Within r2SCAN-D4/SMD//B3LYP-D4 with 12 explicit outer waters, [Al(H₂O)₆]³⁺(aq) + H₃SiO₄⁻(aq) ⇌ [Al(H₃SiO₄)(H₂O)₅]²⁺(aq) + H₂O (ligand, in any protonation state: silicate) (remark: the same calculation in ωB97M-V/SMD missed its lab check; the method's mean absolute error on like measurements is 1.9 log units) is found to have a log10 of the binding constant at 25 °C of 3.1.

Within PBE0-D3(BJ)//ωB97X-D3(BJ), vapor-phase InH(OH) splitting into neutral InH and OH fragments (remark: not checked against measurements) is found to have a bond dissociation energy at 0 K of 2.40 eV.

the gas-phase dissociation MoCl3(OMe)⁻ → MoCl3 + OCH3⁻ was studied in ωB97M-V//ωB97X-D3(BJ) (remark: not checked against measurements), where its dissociation energy at 0 K equals 4.20 eV.

An O atom (bonded to 1 In and 2 Ga; 2.78 Å from the defect) at an O vacancy holding two H (charge 0; as two H on metals; the missing O was bonded to 1 In, 1 Ga and 2 Zn; nearest metals In at 1.9 Å, Ga at 2.0 Å, Zn at 2.1 Å, Zn at 2.2 Å and Zn at 3.6 Å) in amorphous In-Ga-Zn oxide (In:Ga:Zn = 2:1:1) was studied in r2SCAN meta-GGA (remark: such values missed their lab check; a learned potential made the glass), where its quadrupole coupling C_Q of ¹⁷O equals 4.86 MHz and its field-gradient asymmetry η equals 0.73.

Within DD-RSH-CAM, As in an interstitial position (Asᵢ) in low quartz (SiO₂) (remark: a lower state may be missing; a further charge may be stable; this method missed its lab check) is found to have a highest stable charge of 3 e and a lowest stable charge of -3 e.

tetragonal (P42/nmc) HfO2 with Ce on 6.25% of the cation sites (clamped to the polar phase's (111) plane at -3% biaxial strain, in its own lowest orientation, one quasi-random Hf30Ce2O64 cell) was studied in DFT (PBEsol) (remark: the same calculation in r2SCAN+rVV10 missed its lab check; the tetragonal cell is distorted, and is tetragonal only on average), where its energy relative to the polar Pca21 film equals -37.9 meV per formula unit.

Within r2SCAN + T-matrix and Boltzmann transport, substitutional O (OC) in C in Fd3̄m, No. 227 (q = +1, S = 1/2, no scattering by free electrons or holes) (remark: this method missed its lab check on dopants that give free carriers; leaves out scattering by the defect's spin or reorientation) is found to have a threshold defect concentration (lowering the lattice thermal conductivity at 300 K by 10%) of 2.7e+18 cm⁻³ and a threshold defect concentration (lowering the lattice thermal conductivity at 300 K by 50%) of 4.2e+19 cm⁻³.

Within optB88-vdW//rev-vdW-DF2, HF* → F* + H* on F-precovered Ru(0001) (9.8 F atoms/nm²) (lateral cell area: 1.02 nm²) (remark: the same calculation in rev-vdW-DF2 missed its lab check on clean surfaces' barriers; the barrier may be too high, as the path starts above the reactants' lowest state; the layer rearranges into a higher form than its reference, and a lower one may exist) is found to have a reverse activation barrier from the separately adsorbed products of 1.15 eV and an energy of the transition state relative to the gas-phase reactant of 0.86 eV.